Computed values

Formula & Theory & Remark & Eth (thermochemical, 0 K) [eV] \\
\hline
Cl-atom loss on electron ionization of gaseous NiOCl (products: NiO⁺ + Cl + 2 e⁻) & CCSD(T)//ωB97X-D3(BJ) & not checked against measurements; some of this molecule's thresholds have a large triples correction & 12.74 \\